Computed values

Q: What does GGA-PBE give for YInSc3AlN6 (space group Cm, No. 8)?
A: The hole effective mass m_h* harmonically averaged over directions is 0.616 mₑ.

Task: estimate the TPSS result for AlIn3Sb3N (space group R3m, No. 160).
Answer: mixing energy relative to In4Sb3N and Al4Sb3N in the P-43m structure -22.14 meV atom⁻¹

Q: What does PW91 give for neutral V(Bi) (site 3 of 4) in CsBi intermetallic (space group P21/c, No. 14) (32-atom simulation cell) (remark: doubtful)?
A: The total spin moment per cell is 0.332 Bohr magnetons and the largest single-site spin moment (m_max) is 0.094 Bohr magnetons.

Q: What does TPSS give for Y4HfTi2SnO14 (space group C2/m, No. 12)?
A: The electron effective mass m* is 1.64 mₑ.

Q: What does HSE06@PBE give for a (0 1 0)-oriented surface of In2AlPAs2 (space group Cm, No. 8) (film thickness 8.4 Å)?
A: The electron affinity χ is 3.7 eV.

Q: What does PET-OMAD-S (machine-learned potential) give for a neutral H interstitial in KTiO3 (space group Pmm2) (30-atom cell, from the pure elements)?
A: The defect formation energy is -2.4 eV.

Q: What does RPBE+D3 give for a sheet of germanium diselenide (space group P-3m1, No. 164) (N = 2 layers)?
A: The density of states N(E) averaged over approximately E_F ± 0.2 eV is 0.210 states/eV per atom.

Q: What does GGA-PBE give for a (11-20)-oriented surface of PdAgCuIn intermetallic (space group P3m1, No. 156) (film thickness 9.1 Å)?
A: The surface energy γ is 0.6 J m⁻².

Q: What does MACE-MPA-0 (machine-learned potential) give for a (0 1 0)-oriented surface of manganese nickel phosphide (MnNiP) (space group Pnma, No. 62) (film thickness 3.4 Å)?
A: The surface energy γ is 1.6 J m⁻².

Q: What does GGA-PBEsol give for Cd2HgSe2S (space group P3m1, No. 156)?
A: The bulk modulus K is 54 GPa.

Q: What does DFT-LDA give for neutral P(As) (site 1 of 2) in ordered AlP0.25As0.75 (space group Pmm2, No. 25) (vs. pure elements, 32 atoms/cell) (remark: doubtful: it includes the strain energy of another functional's geometry)?
A: The defect formation energy is -0.2 eV.

Task: estimate the DFT-LDA result for Ge substituting for Si in Ta2Si (space group Ibam) (under -1% of biaxial strain in the (100) plane, 1 in 8).
Answer: density of states N(E) averaged over approximately E_F ± 0.4 eV 0.586 states/eV per atom

Task: estimate the GGA-PBE result for neutral Cu(i) in wurtzite magnesia (O-rich case, periodic cell with 48 atoms).
Answer: defect formation energy 5.1 eV

Task: estimate the MACE-MPA-0 (machine-learned potential) result for RuNiAl2 intermetallic (space group P4/mmm, No. 123).
Answer: lowest optical-branch frequency at the BZ center (negative for an imaginary mode) 151.0 1/cm

Task: estimate the DFT-LDA result for the (100) surface of Ge5Si (space group I-4m2) (8.1 Å film, hydrogen-capped) (remark: doubtful: it includes the strain energy of another functional's geometry).
Answer: γ (relative to bulk and molecular H2) 0.262 J m⁻²

Q: What does DFT-LDA give for a (0 1 0)-oriented surface of yttrium scandium indium nitride (YScInN3) (space group Imm2, No. 44) (film thickness 4.7 Å) (remark: doubtful: it includes the strain energy of another functional's geometry)?
A: The surface energy γ is 1.1 J m⁻².

Q: What does rev-vdW-DF2 give for Sb(Mo) in ordered W0.5Mo0.5SeTe (space group P-6m2, No. 187) (1 out of 4) (remark: doubtful)?
A: The substitution energy is 3.1 eV.

Task: estimate the DFT-LDA result for Zn(Si) (next to 1 Ge, 4 Mo, 4 Si and 1 Ta) in TaMoGeSi3 (space group P4mm, No. 99) (16.7% Zn doping).
Answer: a 3.236 angstrom, unit-cell parameter c 8.144 angstrom, average distance from the dopant site to its 10 nearest neighbors 2.653 angstrom and change in average atomic volume 1.139 %

Task: estimate the GGA-PBEsol result for palladium phosphide (Pd3P) (space group Pnma, No. 62).
Answer: heat of formation -0.5 eV/atom

Task: estimate the GGA-PBEsol result for neutral Si(Ge) in ordered Ge0.5Si0.5O2 (space group C2221, No. 20) (24-atom simulation cell).
Answer: mean outward relaxation of the nearest neighbours around the defect -0.121 angstrom and largest displacement magnitude among host-lattice atoms 0.140 angstrom

Q: What does rSCAN give for a (0 1 0)-oriented surface of Pb3HgSeTe3 (space group Amm2, No. 38) (film thickness 6.1 Å) (remark: doubtful: it includes the strain energy of another functional's geometry)?
A: The surface energy γ is 0.4 J m⁻².

Q: What does r²SCAN give for ZrHf2TaNbN5 (space group Imm2, No. 44)?
A: The density of states N(E) averaged over approximately E_F ± 0.4 eV is 0.370 states/eV per atom.

Q: What does PBE+D3(BJ) give for a sheet of ordered WS1.5Se0.5 (space group Pmn21, No. 31) (N = 2 layers) (remark: doubtful)?
A: The IP is 4.7 eV.

Q: What does r²SCAN give for a (1 0 0)-oriented surface of Fe4Co intermetallic (space group C2/m, No. 12) (film thickness 3.5 Å) (remark: doubtful)?
A: The density of states N(E) averaged over approximately E_F ± 0.2 eV is 1.861 states/eV per atom.